Sc2AlNbO7 (Cm, no. 8), (010) slab, d_slab = 8.9 Å by HSE -> theoretical band gap 5.5 eV